First-principles data

## 3C-SiC in F-43m, N on C's site next to a vacancy of Si, 3C polytype, charge 0, spin 3/2, about C3v symmetry
r²SCAN on HSE06 geometries results
remark: a state with opposed spins is lower; not HSE06's ground state
net spin magnetization summed over all C sites: 2.81 electrons
net spin magnetization summed over all N sites: 0.07 electrons
net spin magnetization summed over all Si sites: 0.12 electrons